Computed values

When interstitial N in a TaN(001)/a-SiO<sub>2</sub>/TaN(001) stack with an excess of 4.0 O per nm² (2.0 Å from the electrode's outer plane at interface 1, 8.0×10¹³ per cm²) is calculated with LAK (remark: one site in one model; includes a wider rearrangement of the stack; not checked against measurements), the defect formation energy, E<sub>F</sub> set by the metal electrode, μ from the total energy of the N<sub>2</sub> molecule is -0.69 eV.

We ran DFT-HSE06 on O at N's lattice site in an m-HfO<sub>2</sub>(010) stack between TiN(001) electrodes (in the electrode's outer plane at interface 1, at a site bonded to 5 Ti, 9.4×10¹³ per cm²) (remark: one site in one model; not checked against measurements) and found that its E<sub>form</sub> (E<sub>F</sub> = electrode Fermi level, μ referenced to molecular O<sub>2</sub> and N<sub>2</sub>) is -2.00 eV.